Formula; Symmetry; System; Theory; Theoretical band gap E_g [eV]; observed
Cs3AgO; P63/mmc; -3% biaxial strain in the (10-10) plane, other dimensions held; GGA-PBEsol; 1.4; -
monoclinic YInSi₂O₇; No. 5; -; HSE06@PBE; 5.5; -
cubic SrTiO₃; No. 221; initial space group: Pm-3m; GW (G₀W₀@PBE); 3.4; band gap 3.1 eV (perovskite, indirect)
trigonal HfTa₂C₃; No. 164; -2.4% isotropic strain within the (0001) plane; LDA (VWN); 0.0; -
10H-SiC; No. 156; 5 GPa; PBE0@PBE; 3.6; SiC (α (mainly 6H), P63mc) at ambient pressure: band gap 2.86 eV (298 K)
tetragonal BiOI; No. 129; (001) in-plane biaxial strain of +1.6%, no out-of-plane cell relaxation; r2SCAN+D3(BJ); 1.8; unstrained BiOI (matlockite (PbFCl type), P4/nmm): band gap 1.89 eV (single crystal, indirect)
cubic In₂Ge₂O₇; No. 227; -; HSE06@PBE; 3.1; In2Ge2O7 (C2/m): band gap 4.43 eV
rhombohedral Hf₂ZrGeO₈; No. 160; -; GGA-PBE; 2.1; -